With r2SCAN, we obtain for the Pd2Y3 (100) surface (P4/mbm) (3.8 Å slab) a mean distance to the closest neighbouring atom of 2.758 Å, a z_max − z_min of the slab's atomic positions of 2.704 Å and a shortest interatomic distance of 2.712 Å. Calculations on the (11-20) surface of Mo2C (R-3m) (8.9 Å film) with r2SCAN yield a mean distance to the closest neighbouring atom of 2.060 Å, a z_max − z_min of the slab's atomic positions of 7.444 Å and a shortest interatomic distance of 1.985 Å. With r2SCAN, we obtain for the (001) surface of SrNi4P2 (P42/mnm) (3.5 Å film) a mean distance to the closest neighbouring atom of 2.255 Å, a z_max − z_min of the slab's atomic positions of 3.050 Å and a shortest interatomic distance of 2.123 Å. Calculations on the Ni3Ir2 (10-11) surface (R-3m) (9.1 Å slab) with r2SCAN yield a mean distance to the closest neighbouring atom of 2.475 Å, a z_max − z_min of the slab's atomic positions of 8.420 Å and a shortest interatomic distance of 2.386 Å.